Hf2ZrNb2N5 (#71) (+0.75% biaxial strain in the (001) plane) was studied in PBEsol, where its lattice constant a equals 3.172 Å, its lattice constant b equals 4.485 Å, its lattice constant c equals 15.72 Å, its density equals 10.46 g/cm³, its mean distance to the nearest neighbour equals 2.220 Å and its shortest distance from N to its first shell of neighbours equals 2.196 Å.